ferrous pseudobrookite (iron dititanate) by r²SCAN+U -> theoretical density 4.14 g/cm^3, ΔE vs. competing phases 2 meV per atom
KV3O7 (space group C2/m) by r2SCAN meta-GGA -> formation energy from the elements -2.60 eV per atom
La3TiO (space group Pm-3m) by r²SCAN+rVV10 -> magnetization M 0.00 Bohr magnetons per atom
ZnZrNb2O8 (space group P2) by r2SCAN meta-GGA -> magnetization M 0.00 Bohr magnetons per atom